Rb2AgTaS4(010) surface (Fddd, #70), 16.9 Å thick film by HSE06 -> electron affinity 2.65 eV
Fe3PtNi4 (R-3m), neutral Pt-on-Fe antisite, 32-atom cell by r2SCAN -> density of states within about 0.4 eV of the Fermi level 0.788 states/eV per atom, spin polarisation near the Fermi level -66.26 %, largest spin moment on one atom 3.115 μB
Ta2Pd (Fmmm, #69), Mo incorporated on the Ta sublattice (Mo_{Ta}), 1-in-18 replacement by r2SCAN+SOC -> density of states within about 0.4 eV of the Fermi level 0.714 states/eV per atom
ordered Ba0.5Sr0.5Cl2 (R-3m, #166) by rMS-RPBEl -> mean electron effective mass 0.99 m_e
Zr3SiN(100) surface (Cmcm, #63), 6.9 Å thick film by r2SCAN -> calculated band gap 0.00 eV
MgYAg (P-62m, #189) by r2SCAN -> formation energy -0.30 eV/atom
Ti2NiZn5(100) surface (I4/mmm, #139), 3.8 Å thick film by PBEsol -> net magnetic moment 0.31 μB/atom
Sn2Ge2Si3 (Cm, #8), neutral vacancy on the Si sublattice (V_{Si}) (site 6 of 6), supercell of 42 atoms by r2SCAN (remark: doubtful: a label or description may not fit the structure that was computed) -> mean outward shift of the defect site's first shell of neighbours -0.561 Å